| compound | symmetry | functional | result |
|---|---|---|---|
| hexagonal La₆AuIn₂ | P-62m | r²SCAN | μ_0M_s 0.038 T; spin polarization at the Fermi level -2 % |
| CoAl2 | Fd-3m | r²SCAN | Co-site V_zz 1.14 ×10²¹ V/m²; (V_xx − V_yy)/V_zz at the Co site 0.00; absolute value of eQV_zz/h at the cobalt nucleus 11.6 MHz; max. NQR freq. (Co) 2.49 MHz |
| trigonal Pa₃TeI₇ | P3m1 | r2SCAN+rVV10 | Pa-projected spin moment magnitude from a calculation with spin-orbit coupling 1.35 μ_B; net spin magnetic moment including spin–orbit interaction 5.82 μB per formula unit |
| monoclinic LiIO₄ | P2₁/c | r²SCAN | mean Li Bader volume 3.2 Å^3; mean I Bader volume 12.2 Å^3; mean O Bader volume 17.6 Å^3 |